Calculated properties

Formula, Case, Method, Remark, "Polymorph energy of the bulk from which the slab was cut, measured from the monoclinic (P21/c) bulk [meV per cation]"
"freestanding (101)-oriented ZrO₂ thin film 8 cation layers thick, cut from the ferroelectric orthorhombic Pca2_1 phase", "bulk P along [001], NH₃ surface density of 3 per 37 Å² on each of the two faces", r2SCAN on r2SCAN+rVV10 geometries, not checked against measurements, 50.0
"freestanding (001)-oriented HfO₂ thin film 6 cation layers thick, cut from the ferroelectric orthorhombic Pca2_1 phase", "polar c axis, 2 O replaced by NH per 26 Å² cell on each surface, faces labeled by the as-cut polarization", one-shot HSE06 on r2SCAN+rVV10 orbitals and geometries, not checked against measurements, 71.9